DFT results

Task: estimate the optB86b-vdW on r2SCAN geometries result for Zn solute in molybdenum mononitride (MoN) (Pnma) (Δμ_i ≤ 0 and vacancy E_f ≥ 0 as the only bounds on the rich limits, no limits from other compounds) (remark: the same calculation in r2SCAN missed its lab check; the perfect host can distort, which makes this less sure; this route is in doubt).
Answer: equilibrium activation energy Q for diffusion via Mo vacancies in the Mo-rich limit, measured from its lowest-energy site 3.98 eV and activation energy for Mo-vacancy-mediated diffusion at equilibrium under N-rich conditions, referenced to the most stable site 2.91 eV

Q: What does RPBE on r2SCAN geometries give for Zr solute in molybdenum monophosphide (MoP) (P-6m2) (Δμ_i ≤ 0 and vacancy E_f ≥ 0 as the only bounds on the rich limits, no limits from other compounds) (remark: the same calculation in r2SCAN missed its lab check; this route is in doubt)?
A: The equilibrium activation energy Q for diffusion via Mo vacancies in the Mo-rich limit, measured from its lowest-energy site is 5.88 eV and the activation energy for Mo-vacancy-mediated diffusion at equilibrium under P-rich conditions, referenced to the most stable site is 4.63 eV.